rhombohedral ordered Cd0.4Zn0.6Te [R3m, No. 160], neutral cadmium antisite on the tellurium site (Cd_Te) (site 3 of 5), 40-atom cell / OFR2 (remark: doubtful) / calculated gap between filled and empty levels: 0.225 eV
triclinic CdGa2Se2Te2 [P1, No. 1], neutral gallium vacancy (V_Ga) (site 2 of 2), 35-atom cell, from the pure elements / PBEsol / formation energy: 2.76 eV